[r2SCAN+rVV10] a-HfO2, initial OH density 6.7 nm⁻², OH → F exchange 5.0 nm⁻², periodic surface cell, 1.20 nm² in area (remark: a rebuilt layer, which a real surface needn't reach; one patch of a glass that a learned potential made): highest occupied level of the slab's upper half (relative to vacuum) = -7.08 eV, lowest unoccupied level of the slab's upper half (relative to vacuum) = -2.61 eV